Calculated properties

r2SCAN on HSE06 geometries predicts that a zinc atom occupying a lanthanum lattice site (Zn_La) in hexagonal La₂O₃ (P3̄m1, #164) (charge 0, spin 1/2, about Cs symmetry, nucleus: Zn with 4 O at 2.00 to 2.11 Å, part of the defect, 3.33 Å from the atom with the most spin) (remark: a lower, rearranged state exists; the isotropic part lacks core polarization) has an a_iso(⁶⁷Zn) of -2.16 MHz and a Zn-67 anisotropic HFCC A_dip (A∥ = A_iso + 2A_dip) of 0.10 MHz.
PBEsol on HSE06 geometries gives Ga on Al's site next to Zn on Al's site in alpha-Al2O3 (R-3c) (charge 0, spin 1/2, about C1 symmetry, nucleus: Zn with 5 O at 1.91 to 2.16 Å, part of the defect, 2.26 Å from the atom with the most spin) (remark: HSE06, which gave the structure, may spread the hole too far; the isotropic part lacks core polarization) an a_iso(⁶⁷Zn) of -20.4 MHz and a Zn-67 anisotropic HFCC A_dip (A∥ = A_iso + 2A_dip) of 10.9 MHz.
DD-PBE0 on HSE06 geometries gives a zinc–chlorine defect pair (Zn_Ga–Cl_O) in monoclinic Ga₂O₃ (charge +1, spin 1/2, on the Ga site with 4 O at a mean 1.84 Å and the O site with 3 Ga at a mean 1.91 Å, about C1 symmetry, nucleus: Zn with 3 O at 1.84 to 1.93 Å and 1 Cl at 2.31 Å, part of the defect, 1.93 Å from the atom with the most spin) (remark: the isotropic part lacks core polarization) an a_iso(⁶⁷Zn) of -12.6 MHz and a Zn-67 anisotropic HFCC A_dip (A∥ = A_iso + 2A_dip) of -0.76 MHz.
r2SCAN on HSE06 geometries predicts that a tin–silver defect pair (Sn_Zn–Ag_Zn) in ZnO (charge +2, spin 1/2, about C1 symmetry, nucleus: Zn with 4 O at 1.96 to 1.98 Å, 3.47 Å from the atom with the most spin) (remark: the isotropic part lacks core polarization) has an a_iso(⁶⁷Zn) of -7.24 MHz and a Zn-67 anisotropic HFCC A_dip (A∥ = A_iso + 2A_dip) of -1.31 MHz.
DD-PBE0 on HSE06 geometries predicts that substitutional technetium on the gallium site in ZnGaInO₄ (P2/m, #10) (Ga and Zn ordered in rows, charge 0, spin 2, about Cs symmetry, nucleus: Zn with 4 O at 1.97 to 2.03 Å, 3.14 Å from the atom with the most spin, mean of 2 alike) (remark: the isotropic part lacks core polarization) has an a_iso(⁶⁷Zn) of 2.54 MHz and a Zn-67 anisotropic HFCC A_dip (A∥ = A_iso + 2A_dip) of 0.16 MHz.
r2SCAN on HSE06 geometries gives Zn on Al's site next to interstitial H in wurtzite AlN (P63mc) (charge +1, spin 1/2, about Cs symmetry, nucleus: Zn with 1 H at 1.85 Å, 3 N at 1.89 to 2.04 Å and 2 Al at 2.62 to 2.63 Å, part of the defect, 2.04 Å from the atom with the most spin) (remark: the isotropic part lacks core polarization) an a_iso(⁶⁷Zn) of -61.6 MHz and a Zn-67 anisotropic HFCC A_dip (A∥ = A_iso + 2A_dip) of 8.27 MHz.
r2SCAN on HSE06 geometries gives Zn on Si's site next to interstitial Co in diamond cubic Si (Fd-3m) (charge 0, spin 1/2, about Cs symmetry, nucleus: Zn with 4 Si at 2.29 to 2.60 Å and 1 Co at 2.40 Å, part of the defect, 2.4 Å from the atom with the most spin) (remark: the ground state is unsure; may be spin-contaminated; the isotropic part lacks core polarization) an a_iso(⁶⁷Zn) of -4.58 MHz and a Zn-67 anisotropic HFCC A_dip (A∥ = A_iso + 2A_dip) of -4.99 MHz.